DFT results

When Cs3SeO4F (P-43m) is calculated with PBEsol+D4, the conduction-band effective mass is 0.55 mₑ. We ran r²SCAN on GaSiO3 (P-31m) and found that its conduction-band effective mass is 0.39 mₑ. When LiNaK2S2 (P-4m2) is calculated with LDA, the conduction-band effective mass is 0.30 mₑ. When InScS2 (P63/mmc) is calculated with GGA-PBEsol (remark: doubtful: the gap is so narrow that the bands may be inverted), the conduction-band effective mass is 0.38 mₑ. When SnCaSr2Te4 (P2/m) is calculated with r²SCAN (remark: doubtful), the conduction-band effective mass is 0.39 mₑ. We ran TASK on LiScSSe (Cc) and found that its conduction-band effective mass is 1.22 mₑ. When RbNaH2I4 (I222) is calculated with HISS, the conduction-band effective mass is 0.33 mₑ. When MgRbK3As2 (R3m) is calculated with MN15-L, the conduction-band effective mass is 0.21 mₑ. We ran EV93 on LaCuO2 (P63/mmc) and found that its conduction-band effective mass is 1.02 mₑ. We ran AM05 on Ca4Sr2TeSe5 (C2) (remark: doubtful) and found that its conduction-band effective mass is 0.38 mₑ. We ran r²SCAN on PtZnLa2O6 (R-3) and found that its conduction-band effective mass is 1.20 mₑ. We ran r²SCAN on In2SMoO8 (Cmmm) and found that its conduction-band effective mass is 0.95 mₑ.